When the neutral Ir self-interstitial (Irᵢ) in BaScIrO₆ [P312] (27-atom cell, from the pure elements) is calculated with LDA (remark: doubtful: it includes the strain energy of another functional's geometry), the E_form is -0.82 eV.
We ran PBEsol on Hf₂Zr₂SiC₂ [Cmcm] and found that its average volume per atom is 15.4 A^3/atom.
When the (11-20) surface of Mn2Fe4Ni [R-3m] (6.0 Å film) is calculated with PBEsol (remark: doubtful), the magnetization M is 0.07 μ_B/atom.
We ran PBEsol on Co₂Pt₂Ni₇ [C2/m] and found that its E_f is -0.03 eV per atom.